Simulation summary

| compound | symmetry | system | functional | largest displacement magnitude among host-lattice atoms [Å] |
|---|---|---|---|---|
| Sr₂Pt₃Sn | R3̄m | neutral Ptᵢ, 24 atoms per supercell | r2SCAN meta-GGA | 1.107 |
| Zr₈C₃N₂ | C2/m | neutral Oᵢ, 26 atoms per supercell | r2SCAN meta-GGA | 0.076 |
| Sc₂CrSbO₈ | Cmmm | neutral Liᵢ, 24 atoms per supercell | r2SCAN meta-GGA | 0.125 |
| MgMnCo₃O₈ | C2 | neutral Oᵢ, 26 atoms per supercell | DFT (PBEsol) | 0.576 |
| Ta₃Mo₂ | R3̄m | neutral V_Ta (next to 6 Mo and 8 Ta), 35 atoms per supercell | r2SCAN meta-GGA | 0.057 |
| ordered Mg₀.₃₇₅Cd₀.₁₂₅Zn₀.₅S | Cm | neutral Cuᵢ, 32 atoms per supercell | r2SCAN meta-GGA | 0.129 |
| Na₆OTe₂ | P3̄m1 | neutral Oᵢ, 27 atoms per supercell | r2SCAN meta-GGA | 0.369 |
| Ca2AsH | Cmcm | neutral H interstitial, 32-atom cell | r2SCAN meta-GGA | 1.239 |
| Cs2NaVF6 | R-3m | neutral F vacancy (site 1 of 2), 40-atom cell | DFT (PBEsol) | 0.238 |
| Zr₄CO | Pnc2 | neutral Zrᵢ, 24 atoms per supercell | r2SCAN meta-GGA | 0.534 |
| HfSn₂S₆ | P3̄m1 | neutral Liᵢ, 36 atoms per supercell | r²SCAN+D3(BJ) | 0.204 |
| LaSc₃O₆ | R3 | neutral Cuᵢ, 40 atoms per supercell | HSE06 hybrid DFT | 0.283 |
| LiMnSb | P4/nmm | neutral H interstitial, 24-atom cell | r2SCAN meta-GGA | 0.180 |
| Y6CSe5 | C2/m | neutral Se interstitial, 36-atom cell | r2SCAN meta-GGA | 1.348 |
| CaYIr₄ | F4̄3m | neutral Bᵢ, 24 atoms per supercell | r2SCAN meta-GGA | 0.493 |
| SnGe2Si4 | R3m | neutral Si vacancy (site 5 of 8), 42-atom cell | r2SCAN meta-GGA | 2.049 |